Task: estimate the HSE06, with r2SCAN's spin-orbit correction result for MgHgTe2 in R3m.
Answer: computed band gap in the photodiode 0.75 eV

Task: estimate the r2SCAN result for Li5CuAl2 in Pbam.
Answer: volume 15.6 Å³ per atom